Computed values

C incorporated on the N sublattice (next to 6 Zr) in triclinic Hf3Zr4N7 in P-1 (site fraction 1/14) was studied in r2SCAN+D3(BJ)-ATM (remark: doubtful: it includes the strain energy of another functional's geometry), where its substitutional energy equals 1.41 eV.
Ge incorporated on the Si sublattice in tetragonal Li2CaSiO4 in I-42m (site fraction 1/4) was studied in PBEsol, where its substitutional energy equals 3.55 eV.
An ultrathin sheet of 4H-CdI2 in P63mc (layer count 2) was studied in HSE06@PBE, where its ionization potential equals 6.83 eV.
Al substituting for Si in chalcopyrite MgSiN2 in I-42d (12.5% Al) was studied in HSE06 (remark: doubtful), where its net magnetic moment of the simulation cell (spin only) equals 1 Bohr magnetons.
the cubic AlP (110) surface (film thickness 7.7 Å) was studied in r2SCAN+D3(BJ) (remark: doubtful: it includes the strain energy of another functional's geometry), where its surface energy per unit area equals 1.19 J/m^2.
Within PBE+D3(BJ), the rhombohedral Ga3Al2As5 (11-20) surface in R3m (film thickness 6.1 Å) is found to have an ionization potential of 5.05 eV.
Within HSE06, the rhombohedral KYS2 (11-20) surface in R-3m (film thickness 8.1 Å) is found to have an ionization potential of 5.30 eV.
Within PBE, the (11-20) surface of PbSnSSe in R3m (8.5 Å film) is found to have an ionization potential of 4.54 eV.